| crystal | space group | method | result |
|---|---|---|---|
| La2Mg4RuAg | Amm2 | DFT (r2SCAN) | mean Bader basin volume (La) 27.5 Å³; mean Bader basin volume (Mg) 13.3 Å³; mean Bader basin volume (Ru) 46.0 Å³; mean Bader basin volume (Ag) 41.1 Å³ |
| phenakite-type Li2BeF4 | - | DFT (r2SCAN) | mean Bader basin volume (Li) 3.0 Å³; mean Bader basin volume (Be) 1.3 Å³; mean Bader basin volume (F) 16.2 Å³ |
| CaAu3 | P6_3/mmc | DFT (r2SCAN) | mean Bader basin volume (Ca) 12.0 Å³; mean Bader basin volume (Au) 22.4 Å³ |
| Bi4Ti3O12 | C2/m | DFT (r2SCAN) | mean Bader basin volume (Bi) 18.2 Å³; mean Bader basin volume (Ti) 6.9 Å³; mean Bader basin volume (O) 12.7 Å³ |
| La2AgAuGe2 | P3m1 | DFT (r2SCAN) | mean Bader basin volume (La) 22.5 Å³; mean Bader basin volume (Ag) 23.1 Å³; mean Bader basin volume (Au) 26.5 Å³; mean Bader basin volume (Ge) 24.7 Å³ |
| C16H4F8S4 | P2_1/c | r2SCAN+rVV10 | mean Bader basin volume (C) 9.3 Å³; mean Bader basin volume (H) 6.1 Å³; mean Bader basin volume (S) 24.3 Å³; mean Bader basin volume (F) 14.7 Å³ |
| TiMo2Ga2 | P4/mbm | DFT (r2SCAN) | mean Bader basin volume (Ti) 11.0 Å³; mean Bader basin volume (Mo) 18.0 Å³; mean Bader basin volume (Ga) 14.8 Å³ |
| VWMoCr | F-43m | DFT (r2SCAN) | mean Bader basin volume (V) 10.5 Å³; mean Bader basin volume (W) 18.0 Å³; mean Bader basin volume (Mo) 16.4 Å³; mean Bader basin volume (Cr) 12.1 Å³ |
| Ba2ZnHfTe5 | Cmc2_1 | r2SCAN+rVV10 | mean Bader basin volume (Ba) 28.1 Å³; mean Bader basin volume (Zn) 16.9 Å³; mean Bader basin volume (Hf) 15.6 Å³; mean Bader basin volume (Te) 43.1 Å³ |
| Cs3Ac2PaTe6 | C2/m | r2SCAN+rVV10 | mean Bader basin volume (Cs) 41.5 Å³; mean Bader basin volume (Ac) 28.2 Å³; mean Bader basin volume (Pa) 25.4 Å³; mean Bader basin volume (Te) 53.2 Å³ |
| Ca8Pt2Ag | Cm | DFT (r2SCAN) | mean Bader basin volume (Ca) 19.9 Å³; mean Bader basin volume (Pt) 60.3 Å³; mean Bader basin volume (Ag) 59.4 Å³ |
| AuGa4Te7 | Pmn21 | r2SCAN+rVV10 | mean Bader basin volume (Au) 32.2 Å³; mean Bader basin volume (Ga) 17.9 Å³; mean Bader basin volume (Te) 40.3 Å³ |
| AgPuO4 | C2/m | r2SCAN+U | mean Bader basin volume (Ag) 15.8 Å³; mean Bader basin volume (Pu) 14.3 Å³; mean Bader basin volume (O) 13.4 Å³ |
| La4CoIn12 | Im-3m | DFT (r2SCAN) | mean Bader basin volume (La) 23.9 Å³; mean Bader basin volume (Co) 16.7 Å³; mean Bader basin volume (In) 26.8 Å³ |
| CsFeF3 | Cmmm | r2SCAN+U | mean Bader basin volume (Cs) 28.0 Å³; mean Bader basin volume (Fe) 9.9 Å³; mean Bader basin volume (F) 13.3 Å³ |
| Ra2CuPoO6 | I4/mmm | r2SCAN+U | mean Bader basin volume (Ra) 24.8 Å³; mean Bader basin volume (Cu) 9.6 Å³; mean Bader basin volume (Po) 11.7 Å³; mean Bader basin volume (O) 13.3 Å³ |
| Sc2Rh5AgB2 | P4/mbm | DFT (r2SCAN) | mean Bader basin volume (Sc) 10.1 Å³; mean Bader basin volume (Rh) 17.1 Å³; mean Bader basin volume (Ag) 15.8 Å³; mean Bader basin volume (B) 7.5 Å³ |
| HfRh5Al4 | P4/mmm | DFT (r2SCAN) | mean Bader basin volume (Hf) 13.0 Å³; mean Bader basin volume (Rh) 21.2 Å³; mean Bader basin volume (Al) 5.1 Å³ |
| Rb2BaPbSb2 | Pmc2_1 | r2SCAN+rVV10 | mean Bader basin volume (Rb) 31.8 Å³; mean Bader basin volume (Ba) 31.4 Å³; mean Bader basin volume (Pb) 38.0 Å³; mean Bader basin volume (Sb) 54.1 Å³ |
| Ba2Cu7(AsO4)6 | P-1 | r2SCAN+U | mean Bader basin volume (Ba) 23.6 Å³; mean Bader basin volume (Cu) 10.3 Å³; mean Bader basin volume (As) 7.4 Å³; mean Bader basin volume (O) 14.1 Å³ |
| CuMg6ZnO8 | P4/mmm | r2SCAN+U | mean Bader basin volume (Cu) 8.7 Å³; mean Bader basin volume (Mg) 4.5 Å³; mean Bader basin volume (Zn) 8.5 Å³; mean Bader basin volume (O) 13.2 Å³ |
| Rh2ZrGe | Cmcm | DFT (r2SCAN) | mean Bader basin volume (Rh) 18.4 Å³; mean Bader basin volume (Zr) 13.2 Å³; mean Bader basin volume (Ge) 14.1 Å³ |
| Hf2Al | I4/mcm | DFT (r2SCAN) | mean Bader basin volume (Hf) 19.6 Å³; mean Bader basin volume (Al) 21.5 Å³ |
| Tl2CrBr4 | I4/mmm | r2SCAN+U+rVV10 | mean Bader basin volume (Tl) 33.0 Å³; mean Bader basin volume (Cr) 11.6 Å³; mean Bader basin volume (Br) 34.8 Å³ |
| GeNb4Se8 | P6_3/mmc | DFT (r2SCAN) | mean Bader basin volume (Ge) 18.4 Å³; mean Bader basin volume (Nb) 14.3 Å³; mean Bader basin volume (Se) 27.7 Å³ |
| Mg3AgIn4 | C2/m | DFT (r2SCAN) | mean Bader basin volume (Mg) 8.7 Å³; mean Bader basin volume (Ag) 30.6 Å³; mean Bader basin volume (In) 33.2 Å³ |
| La2Pd17 | R-3m | DFT (r2SCAN) | mean Bader basin volume (La) 20.7 Å³; mean Bader basin volume (Pd) 16.7 Å³ |
| TaV2Rh | Ama2 | DFT (r2SCAN) | mean Bader basin volume (Ta) 15.5 Å³; mean Bader basin volume (V) 11.2 Å³; mean Bader basin volume (Rh) 20.7 Å³ |
| RaRuF6 | R-3m | DFT (r2SCAN) | mean Bader basin volume (Ra) 26.4 Å³; mean Bader basin volume (Ru) 10.4 Å³; mean Bader basin volume (F) 14.4 Å³ |
| Hg6Ge2O7 | C2/m | DFT (r2SCAN) | mean Bader basin volume (Hg) 25.7 Å³; mean Bader basin volume (Ge) 7.8 Å³; mean Bader basin volume (O) 14.6 Å³ |
| AgZn3 | P-6m2 | DFT (r2SCAN) | mean Bader basin volume (Ag) 16.8 Å³; mean Bader basin volume (Zn) 14.4 Å³ |
| Sr2CaMg2 | P2_1/m | DFT (r2SCAN) | mean Bader basin volume (Sr) 31.1 Å³; mean Bader basin volume (Ca) 23.0 Å³; mean Bader basin volume (Mg) 56.3 Å³ |